DFT results

single Ta atom on Se-deficient freestanding monolayer 1H-WSe$_{2}$, two neighbouring Se atoms removed from the top surface, where it lands from above by r2SCAN+rVV10 => Q$_{B}$(Ta) 0.83 e, Hirshfeld-partitioned spin magnetization on Ta 0.14 Bohr magnetons, N↑ − N↓ 1 Bohr magnetons, nearest-neighbour Ta–W distance 2.51 Å, nearest-neighbour Ta–Se distance 2.73 Å
bulk ZrF4 (C2/c), etch reaction ZrF4(s) + pyridine(g) → ZrF4(py)(g) (py = pyridine) by r2SCAN+rVV10 => net reaction energy per atom removed 1.46 eV
monolayer MoS$_{2}$, one impact of a neutral 25 eV Ar atom, incident along the normal, on a line that passes 1.44 Å from S at the top and 1.89 Å from S at the top, slab at 0 K, at the moment of the greatest force on the projectile by HSE06 on r2SCAN geometries (remark: not checked against measurements; one trajectory, not a mean) => PE vs. resting slab + distant projectile 10.15 eV
C-doped Ge (Fd-3m, 3.12 at.% substitutional C, 1.4×10²¹ cm⁻³), periodic array of neutral dopants, at the undoped r2SCAN lattice, no spin-orbit coupling, conduction band edge taken at L by DFT (r2SCAN) (remark: not checked against measurements; the doped cell is a semimetal) => shift of the lowest split CBM level upon doping -0.475 eV, Bloch spectral weight of the lowest-lying level of the split CB edge 22 %, ΔE of the second-lowest split CBM level (doped minus undoped) -0.068 eV, unfolding weight of the second CBM sublevel in order of increasing energy 69 %
the aqueous oxidation of the Si-H bond of Si(GeH3)(SiH3)(OH)-H (a cluster model of SiGe) by peracetic acid, 3 further explicit waters, etchant at 1 mol/L, multistep oxidation by PBE0-D3(BJ)/SMD//B3LYP-D4 (remark: this method missed its lab check) => activation free energy at 25 °C (largest rise from the reactants or any earlier minimum) 86.1 kJ mol⁻¹, lg(k/s⁻¹) per bond from Eyring theory at 25 °C and c(etchant) = 1 mol/L -2.3
gas-phase reaction Rh(MeCp)(chd) + H2 → RhH(chd) + MeCpH, chd: 1,3-cyclohexadiene by ωB97M(2)//PBE0-D3(BJ) (remark: not checked against measurements; the saddle lies below the separated products; oxidative addition wasn't searched) => H$_{TS}$ − ΣH(separated reactants) at 298 K, one step 190.2 kJ mol⁻¹
amorphous InGaZnO$_{4}$ surface at a coverage of 6.9 OH per nm², Mo atom (bonded to 2 O and 2 Cl, and to 2 O of the surface) of intact adsorbed MoO2Cl2, coverage 0.86 per nm² by HSE06 ΔSCF on r2SCAN+rVV10 geometries (remark: its lab check passed, but had no case like this; one small patch, and a learned potential made the glass; the surface is metastable, as it has a lower form; partly dissociated, with a bond stretched by over 18%; its calibration, in a metal, may not carry over; at best metastable, as a reacted form is lower; a bond of the surface opens; less sure, as electrons probably drifted into a level that the hole pulls down; functionals disagree widely; less sure for a transition metal in a compound) => Mo 3d5/2 XPS binding energy referred to the vacuum level of the surface before adsorption and calibrated to a single measured peak 238.05 eV
amorphous In-Ga-Zn oxide (In:Ga:Zn = 2:1:3), Zn atom (with a share of the trapped electrons; neighbours O at 1.87, 2.19 and 2.22 Å; nearest metal In at 2.46 Å; 2.41 Å from the defect) at an O vacancy holding one H (charge -1; as H on metal; the missing O was bonded to 1 In, 1 Ga and 2 Zn; nearest metals In at 1.9 Å, Ga at 1.9 Å, Zn at 2.4 Å, Zn at 2.4 Å and Zn at 3.4 Å) by r2SCAN ΔSCF (remark: not checked against measurements; a learned potential made the glass; it may ionize in a larger cell; metals trap two of the electrons, and in HSE06 such forms are almost never as stable as charge +1; without the cell's charged background, about 0.2 eV higher per unit of positive charge) => E$_{B}$(Zn 2p) − ⟨E$_{B}$(Zn 2p, defect-free film)⟩ 0.56 eV